HSE06 on r2SCAN geometries predicts that 4H-SiC:Tl (P63mc, 1.56% of C sites, [Tl] = 7.6×10²⁰ cm⁻³) (neutral dopant in a periodic supercell, hexagonal site with 4 Si neighbors, undoped r2SCAN lattice parameters, 3m site symmetry, without SOC) (remark: not checked against measurements; another form is close in energy, and other methods may prefer it) has a calculated mean energy of the lowest minority-spin Tl p level in the gap (above the valence band edge) of 1.42 eV, a calculated bottom of the lowest minority-spin Tl p level in the gap (above the valence band edge) of 1.39 eV, a calculated top of the lowest minority-spin Tl p level in the gap (above the valence band edge) of 1.43 eV, a filling of the lowest minority-spin Tl p level in the gap of 100 % and a share on Tl of the lowest minority-spin Tl p level in the gap of 31 %.